First-principles data

Formula & Symmetry & Case & Method & Remark & Result \\
\hline
wurtzite AlN & - & aluminum-site lead (Pb$_\text{Al}$), defect charge -1, concentration 1e20 cm⁻³, carrier-phonon scattering not included & r2SCAN + T-matrix and Boltzmann transport & this method missed its lab check on dopants that give free carriers; the defect's scattering is probably a little low & average inverse relaxation time for phonon-defect scattering at 2 THz 190 ns⁻¹; average inverse relaxation time for phonon-defect scattering at 3 THz 370 ns⁻¹; average inverse relaxation time for phonon-defect scattering at 4 THz 100 ns⁻¹; average inverse relaxation time for phonon-defect scattering at 6 THz 92 ns⁻¹; average inverse relaxation time for phonon-defect scattering at 8 THz 120 ns⁻¹; average inverse relaxation time for phonon-defect scattering at 12 THz 150 ns⁻¹ \\
4H-SiC & P6$_{3}$mc & silicon-site arsenic (As$_\text{Si}$), 4H polytype, quasicubic silicon site, +1 charge state, defect density 1 × 10²⁰ cm⁻³, without phonon-electron scattering & HSE06 (partly with r2SCAN force constants) + T-matrix and Boltzmann transport & the same calculation in r2SCAN missed its lab check on dopants that give free carriers; the defect's scattering is probably a little low & average inverse relaxation time for phonon-defect scattering at 2 THz 0.23 ns⁻¹; average inverse relaxation time for phonon-defect scattering at 3 THz 1.4 ns⁻¹; average inverse relaxation time for phonon-defect scattering at 4 THz 6.0 ns⁻¹; average inverse relaxation time for phonon-defect scattering at 6 THz 96 ns⁻¹; average inverse relaxation time for phonon-defect scattering at 8 THz 120 ns⁻¹; average inverse relaxation time for phonon-defect scattering at 12 THz 51 ns⁻¹ \\
zinc-blende InP & - & hydrogen at an interstitial site (H$_\text{i}$), defect charge +1, concentration 1e20 cm⁻³, carrier-phonon scattering not included & r2SCAN + T-matrix and Boltzmann transport & this method missed its lab check on dopants that give free carriers; the defect's scattering is probably a little low; rough, as an atom is too loosely held to be harmonic & average inverse relaxation time for phonon-defect scattering at 0.5 THz 0.24 ns⁻¹; average inverse relaxation time for phonon-defect scattering at 1 THz 14 ns⁻¹; average inverse relaxation time for phonon-defect scattering at 1.5 THz 79 ns⁻¹; average inverse relaxation time for phonon-defect scattering at 2 THz 44 ns⁻¹; average inverse relaxation time for phonon-defect scattering at 3 THz 37 ns⁻¹ \\
beta-Ga2O3 & C2/m & Cr on Ga's site, octahedral Ga site, neutral, 3 unpaired electrons, 1e20 defects/cm³ & PBEsol (partly with r2SCAN force constants) + T-matrix and Boltzmann transport & the same calculation in r2SCAN missed its lab check; leaves out scattering by the defect's spin or reorientation; the longest shear waves are probably too slow & average inverse relaxation time for phonon-defect scattering at 1 THz 0.040 ns⁻¹ \\
c-In$_{2}$O$_{3}$ & - & indium-site magnesium (Mg$_\text{In}$), 1 × 10²⁰ cm⁻³ defects in the +1 charge state on C2 indium sites, excluding phonon scattering by free carriers & HSE06 (partly with r2SCAN force constants) + T-matrix and Boltzmann transport & the same calculation in r2SCAN missed its lab check on dopants that give free carriers; the defect's scattering is probably a little low & average inverse relaxation time for phonon-defect scattering at 0.5 THz 0.045 ns⁻¹; average inverse relaxation time for phonon-defect scattering at 1 THz 0.71 ns⁻¹; average inverse relaxation time for phonon-defect scattering at 1.5 THz 3.6 ns⁻¹; average inverse relaxation time for phonon-defect scattering at 2 THz 13 ns⁻¹; average inverse relaxation time for phonon-defect scattering at 3 THz 70 ns⁻¹; average inverse relaxation time for phonon-defect scattering at 4 THz 85 ns⁻¹ \\
GaInZnO$_{4}$ & R3m & fluorine at an interstitial site (F$_\text{i}$), ordered cell, defect charge -1, defect density 1e20 cm⁻³, scattering by free carriers not included & PBEsol (partly with r2SCAN force constants) + T-matrix and Boltzmann transport & the same calculation in r2SCAN missed its lab check on dopants that give free carriers; the defect's scattering is probably a little low; the real, disordered material conducts heat much less well & average inverse relaxation time for phonon-defect scattering at 0.5 THz 0.031 ns⁻¹; average inverse relaxation time for phonon-defect scattering at 1 THz 0.50 ns⁻¹; average inverse relaxation time for phonon-defect scattering at 1.5 THz 2.8 ns⁻¹; average inverse relaxation time for phonon-defect scattering at 2 THz 18 ns⁻¹; average inverse relaxation time for phonon-defect scattering at 3 THz 34 ns⁻¹; average inverse relaxation time for phonon-defect scattering at 4 THz 48 ns⁻¹ \\
diamond cubic Si & Fd-3m & Ir on Si's site, charge +1, no free-carrier scattering, 1e20 defects/cm³ & HSE06 (partly with r2SCAN force constants) + T-matrix and Boltzmann transport & the same calculation in r2SCAN missed its lab check on dopants that give free carriers; from a small supercell, whose images affect the defect strongly & average inverse relaxation time for phonon-defect scattering at 1 THz 1.3 ns⁻¹; average inverse relaxation time for phonon-defect scattering at 1.5 THz 13 ns⁻¹; average inverse relaxation time for phonon-defect scattering at 2 THz 230 ns⁻¹; average inverse relaxation time for phonon-defect scattering at 3 THz 95 ns⁻¹; average inverse relaxation time for phonon-defect scattering at 4 THz 82 ns⁻¹; average inverse relaxation time for phonon-defect scattering at 6 THz 92 ns⁻¹ \\
monoclinic HfO$_{2}$ & - & oxygen-site fluorine (F$_\text{O}$), O_3c site, defect charge +1, N$_{def}$ = 1×10²⁰ cm⁻³, scattering by carriers omitted & PBEsol (partly with r2SCAN force constants) + T-matrix and Boltzmann transport & the same calculation in r2SCAN missed its lab check on dopants that give free carriers; the defect's scattering is probably a little low; the host's anharmonic force constants fit less well than usual & average inverse relaxation time for phonon-defect scattering at 1.5 THz 0.36 ns⁻¹; average inverse relaxation time for phonon-defect scattering at 2 THz 1.2 ns⁻¹; average inverse relaxation time for phonon-defect scattering at 3 THz 7.5 ns⁻¹; average inverse relaxation time for phonon-defect scattering at 4 THz 19 ns⁻¹; average inverse relaxation time for phonon-defect scattering at 6 THz 33 ns⁻¹; average inverse relaxation time for phonon-defect scattering at 8 THz 50 ns⁻¹ \\
β-Si3N4 & P63/m & Al on Si's site, charge -1, no free-carrier scattering, 1e20 defects/cm³ & HSE06 (partly with r2SCAN force constants) + T-matrix and Boltzmann transport & the same calculation in r2SCAN missed its lab check on dopants that give free carriers; the defect's scattering is probably a little low; this method makes the pure crystal's conductivity far too high & average inverse relaxation time for phonon-defect scattering at 2 THz 0.098 ns⁻¹; average inverse relaxation time for phonon-defect scattering at 3 THz 1.2 ns⁻¹; average inverse relaxation time for phonon-defect scattering at 4 THz 2.0 ns⁻¹; average inverse relaxation time for phonon-defect scattering at 6 THz 15 ns⁻¹; average inverse relaxation time for phonon-defect scattering at 8 THz 48 ns⁻¹; average inverse relaxation time for phonon-defect scattering at 12 THz 57 ns⁻¹ \\
MgO & Fm$\bar{3}$m & magnesium-site erbium (Er$_\text{Mg}$), defect charge +1, concentration 1e20 cm⁻³, carrier-phonon scattering not included & PBEsol (partly with r2SCAN force constants) + T-matrix and Boltzmann transport & the same calculation in r2SCAN missed its lab check on dopants that give free carriers; the defect's scattering is probably a little low & average inverse relaxation time for phonon-defect scattering at 2 THz 5.2 ns⁻¹; average inverse relaxation time for phonon-defect scattering at 3 THz 76 ns⁻¹; average inverse relaxation time for phonon-defect scattering at 4 THz 440 ns⁻¹; average inverse relaxation time for phonon-defect scattering at 6 THz 88 ns⁻¹; average inverse relaxation time for phonon-defect scattering at 8 THz 83 ns⁻¹; average inverse relaxation time for phonon-defect scattering at 12 THz 180 ns⁻¹ \\
cubic diamond (C) & - & zinc at an interstitial site (Zn$_\text{i}$), defect conc. 1E20/cm³, charge 0 & r2SCAN + T-matrix and Boltzmann transport & this method missed its lab check & average inverse relaxation time for phonon-defect scattering at 4 THz 3.0 ns⁻¹; average inverse relaxation time for phonon-defect scattering at 6 THz 64 ns⁻¹; average inverse relaxation time for phonon-defect scattering at 8 THz 610 ns⁻¹; average inverse relaxation time for phonon-defect scattering at 12 THz 190 ns⁻¹; average inverse relaxation time for phonon-defect scattering at 16 THz 200 ns⁻¹; average inverse relaxation time for phonon-defect scattering at 24 THz 160 ns⁻¹ \\
zinc-blende Ge$_{0.5}$Si$_{0.5}$ & F$\bar{4}$3m & phosphorus at an interstitial site (P$_\text{i}$), ordered cell, defect charge +1, defect density 1e20 cm⁻³, scattering by free carriers not included & HSE06 (partly with r2SCAN force constants) + T-matrix and Boltzmann transport & the same calculation in r2SCAN missed its lab check on dopants that give free carriers; from a small supercell, whose images affect the defect strongly; the real, disordered material conducts heat much less well; rough, as an atom is too loosely held to be harmonic & average inverse relaxation time for phonon-defect scattering at 0.5 THz 0.011 ns⁻¹; average inverse relaxation time for phonon-defect scattering at 1 THz 0.29 ns⁻¹; average inverse relaxation time for phonon-defect scattering at 1.5 THz 1.1 ns⁻¹; average inverse relaxation time for phonon-defect scattering at 2 THz 6.5 ns⁻¹; average inverse relaxation time for phonon-defect scattering at 3 THz 65 ns⁻¹; average inverse relaxation time for phonon-defect scattering at 4 THz 110 ns⁻¹ \\
wurtzite ZnO & - & zinc-site nickel (Ni$_\text{Zn}$), q = +1, S = 3/2, without phonon–carrier scattering, n$_{def}$ = 1×10²⁰ cm⁻³ & r2SCAN + T-matrix and Boltzmann transport & this method missed its lab check on dopants that give free carriers; the defect's scattering is probably a little low; leaves out scattering by the defect's spin or reorientation & average inverse relaxation time for phonon-defect scattering at 1.5 THz 0.43 ns⁻¹; average inverse relaxation time for phonon-defect scattering at 2 THz 1.2 ns⁻¹; average inverse relaxation time for phonon-defect scattering at 3 THz 11 ns⁻¹; average inverse relaxation time for phonon-defect scattering at 4 THz 16 ns⁻¹ \\
cubic BAs & - & aluminum at an interstitial site (Al$_\text{i}$), defect charge +1, concentration 1e20 cm⁻³, carrier-phonon scattering not included & HSE06 (partly with r2SCAN force constants) + T-matrix and Boltzmann transport & the same calculation in r2SCAN missed its lab check on dopants that give free carriers; rough, as its electronic state depends on the k-points; the force constants are rough & average inverse relaxation time for phonon-defect scattering at 1.5 THz 0.44 ns⁻¹; average inverse relaxation time for phonon-defect scattering at 2 THz 1.6 ns⁻¹; average inverse relaxation time for phonon-defect scattering at 3 THz 13 ns⁻¹; average inverse relaxation time for phonon-defect scattering at 4 THz 90 ns⁻¹; average inverse relaxation time for phonon-defect scattering at 6 THz 110 ns⁻¹; average inverse relaxation time for phonon-defect scattering at 8 THz 91 ns⁻¹ \\
alpha-Al$_{2}$O$_{3}$ & - & oxygen-site hydrogen (H$_\text{O}$), q = -1, H relaxed into a vacancy–H_i-like complex, phonon–electron scattering omitted, n$_{def}$ = 1 × 10^20 cm^-3 & r2SCAN + T-matrix and Boltzmann transport & this method missed its lab check on dopants that give free carriers; the defect's scattering is probably a little low & average inverse relaxation time for phonon-defect scattering at 2 THz 1.5 ns⁻¹; average inverse relaxation time for phonon-defect scattering at 3 THz 10 ns⁻¹; average inverse relaxation time for phonon-defect scattering at 4 THz 170 ns⁻¹; average inverse relaxation time for phonon-defect scattering at 6 THz 160 ns⁻¹; average inverse relaxation time for phonon-defect scattering at 8 THz 160 ns⁻¹; average inverse relaxation time for phonon-defect scattering at 12 THz 160 ns⁻¹ \\
wurtzite GaN & P63mc & P on N's site, neutral, 1e20 defects/cm³ & r2SCAN + T-matrix and Boltzmann transport & this method missed its lab check & average inverse relaxation time for phonon-defect scattering at 1 THz 0.024 ns⁻¹; average inverse relaxation time for phonon-defect scattering at 1.5 THz 0.14 ns⁻¹; average inverse relaxation time for phonon-defect scattering at 2 THz 0.55 ns⁻¹; average inverse relaxation time for phonon-defect scattering at 3 THz 6.0 ns⁻¹; average inverse relaxation time for phonon-defect scattering at 4 THz 64 ns⁻¹; average inverse relaxation time for phonon-defect scattering at 6 THz 40 ns⁻¹ \\
Ge-I & - & hydrogen at an interstitial site (H$_\text{i}$), defect charge +1, concentration 1e20 cm⁻³, carrier-phonon scattering not included & HSE06 (partly with r2SCAN force constants) + T-matrix and Boltzmann transport & the same calculation in r2SCAN missed its lab check on dopants that give free carriers; rough, as an atom is too loosely held to be harmonic & average inverse relaxation time for phonon-defect scattering at 0.5 THz 0.0032 ns⁻¹; average inverse relaxation time for phonon-defect scattering at 1 THz 0.054 ns⁻¹; average inverse relaxation time for phonon-defect scattering at 1.5 THz 0.74 ns⁻¹; average inverse relaxation time for phonon-defect scattering at 2 THz 42 ns⁻¹; average inverse relaxation time for phonon-defect scattering at 3 THz 13 ns⁻¹; average inverse relaxation time for phonon-defect scattering at 4 THz 4.4 ns⁻¹ \\
BN & F-43m & Na on B's site, charge -2, no free-carrier scattering, 1e20 defects/cm³ & HSE06 (partly with r2SCAN force constants) + T-matrix and Boltzmann transport & the same calculation in r2SCAN missed its lab check on dopants that give free carriers; the defect's scattering is probably a little low & average inverse relaxation time for phonon-defect scattering at 3 THz 0.48 ns⁻¹; average inverse relaxation time for phonon-defect scattering at 4 THz 1.9 ns⁻¹; average inverse relaxation time for phonon-defect scattering at 6 THz 32 ns⁻¹; average inverse relaxation time for phonon-defect scattering at 8 THz 570 ns⁻¹; average inverse relaxation time for phonon-defect scattering at 12 THz 100 ns⁻¹; average inverse relaxation time for phonon-defect scattering at 16 THz 130 ns⁻¹ \\
cubic AlAs & - & aluminum-site carbon (C$_\text{Al}$), defect charge -1, concentration 1e20 cm⁻³, carrier-phonon scattering not included & r2SCAN + T-matrix and Boltzmann transport & this method missed its lab check on dopants that give free carriers; the defect's scattering is probably a little low & average inverse relaxation time for phonon-defect scattering at 0.5 THz 0.046 ns⁻¹; average inverse relaxation time for phonon-defect scattering at 1 THz 0.84 ns⁻¹; average inverse relaxation time for phonon-defect scattering at 1.5 THz 5.3 ns⁻¹; average inverse relaxation time for phonon-defect scattering at 2 THz 22 ns⁻¹; average inverse relaxation time for phonon-defect scattering at 3 THz 35 ns⁻¹; average inverse relaxation time for phonon-defect scattering at 4 THz 35 ns⁻¹ \\